Computed values

We ran HSE06@PBE on ordered Ba0.5Sr0.5ZrO3 [P4/mmm, No. 123] and found that its theoretical minimum direct band gap is 5.444 eV.

We ran PBE+U on Sr3CaMn2O8 [P4mm] and found that its total magnetic moment per atom is 0.00 μB per atom.

When Ti3SiO8 [Cmmm, No. 65] (strained +1.2% in shear between [010] and [100]) is calculated with GFN1-xTB (tight binding), the orientationally averaged effective hole mass (harmonic average) is 1.013 m_e, the elastic strain energy is 0.271 meV per atom and the shearing stress is 0.804 GPa.

We ran HSE06@PBE on ordered In0.25Ga0.5Al0.25P [Cm, No. 8] (-1% biaxial strain parallel to (010)) and found that its theoretical minimum direct band gap is 2.302 eV.